Calculated properties

Nb₂W₃C₂N₃ (P6̄m2, no. 187) (-1% isotropic strain within the (0001) plane) was studied in DFT-PBEsol, where its density of states within about 0.2 eV of the Fermi level equals 0.270 states/eV per atom.
Within rVV10, InGa₃Te₄ (P3m1, no. 156) (+1.5% strain applied along the [11̄00] axis) is found to have a volume of 33.1 Å³/atom.
Within GW (G0W0 from PBE), RbCdScN₂ (P4̄m2, no. 115) (fixed RbMgScN₂ cell) is found to have a calculated smallest direct gap of 2.095 eV.
V₁₃Ni₃ (P4/mmm, no. 123) was studied in DFT-PBEsol, where its lattice constant a equals 5.787 Å, its lattice constant c equals 5.919 Å, its density equals 7.024 g/cm³ and its mean distance to the nearest neighbour equals 2.522 Å.
Within DFT-PBE, YMn₂O₄ (C2/c, no. 15) (remark: not the ground state) is found to have a mean electron effective mass of 1.17 m_e.
Within WC, cubic CaTiO3 (Pm-3m) (remark: doubtful) is found to have a hole mass (harmonic mean over directions) of 1.108 m_e.
HfZrN₂F₂ (P4̄m2, no. 115) (+2% strain applied along the [110] axis) was studied in GLLB-SC, where its calculated smallest direct gap equals 6.050 eV.
Within DFT-PBEsol, PtNi₃Al₄ (Pm, no. 6) (+1% strain applied along the [010] axis) is found to have a longest distance from Al to its first shell of neighbours of 2.942 Å and a mean transverse strain of -0.282 %.
Within DFT-PBEsol, SnSi₄C₅ (R3m, no. 160) (-0.8% strain applied along the [11̄00] axis) is found to have an energy relative to the unstrained cell of 0.910 meV/atom and a uniaxial stress, positive in tension of -3.123 GPa.
MnVS₃ (C2, no. 5) (fixed MnPS₃ cell) was studied in DFT (LDA), where its calculated smallest direct gap equals 0.317 eV.
Within MACE-MPA-0 (machine-learned potential), Co₃Ni₂Si₁₀ (C2/m, no. 12) is found to have a lowest optical phonon at the zone centre (negative if imaginary) of 109.1 cm⁻¹.
Within DFT-PBEsol, an isolated sheet of InS (in-plane uniaxial ε = +3.2%, ⊥ shortest lattice translation, other dimensions kept constant) is found to have an energy relative to the unstrained cell of 5.985 meV/atom and a uniaxial stress, positive in tension of 1.878 N/m.
Ba2AlTaO6 (Fm-3m) (started as Fm-3m) was studied in r²SCAN+D3(BJ), where its calculated band gap equals 4.15 eV.
Pb2TiZrO6 (P4/mmm) was studied in DFT-PBE, where its lowest optical phonon at the zone centre (negative if imaginary) equals -280.5 cm⁻¹.
Within PBE+D3, Se (P3121) (-2.4% biaxial strain in the (0001) plane, other dimensions held) is found to have an energy relative to the unstrained cell of 5.497 meV/atom and a mean in-plane stress, positive in tension of -1.083 GPa.
HfP (Fm-3m) was studied in DFT-PBE, where its density of states within about 0.2 eV of the Fermi level equals 0.420 states/eV per atom, its mean Fermi velocity equals 8.760 10⁵ m/s, its shear modulus (Hill average) equals 80.01 GPa, its Young's modulus (Hill average) equals 203.3 GPa, its elastic constant C11 equals 366.5 GPa and its elastic constant C12 equals 37.87 GPa.
TaGeSi (I4mm) was studied in DFT-r2SCAN, where its volume equals 15.3 Å³/atom.
CoNi₃Si₈ (Pm3̄m, no. 221) (-1.5% isotropic strain within the (111) plane) was studied in DFT-PBE, where its energy relative to the unstrained cell equals 6.363 meV/atom and its mean in-plane stress, positive in tension equals -5.140 GPa.
Within vdW-DF-cx, HfZr₃Se₈ (P4̄m2, no. 115) (remark: doubtful: it includes the strain energy of another functional's geometry) is found to have a formation energy of -1.13 eV/atom.
CdSnO₂ (P4mm, no. 99) (fixed PbSnO₂ cell) was studied in DFT (LDA) (remark: without LO-TO splitting), where its highest zone-center phonon frequency equals 520 cm-1.
Within DFT-PBEsol, zinc-blende AlP (-2% isotropic strain within the (110) plane) is found to have an energy relative to the unstrained cell of 8.987 meV/atom and a mean in-plane stress, positive in tension of -3.511 GPa.
ZnSiO₃ (C2/m, no. 12) was studied in rigid-ion Morse (force field) (remark: doubtful: it relaxed to a cell whose proportions differ from the given one's by over 8%; without LO-TO splitting), where its highest zone-center phonon frequency equals 967 cm-1.
ScBi₂AlO₆ (R3, no. 146) was studied in DFT-PBEsol, where its calculated band gap equals 2.91 eV.
Within PBE+D3(BJ), ScSb₃Se₂Te₄ (Pm, no. 6) is found to have a hole mass (harmonic mean over directions) of 0.135 m_e.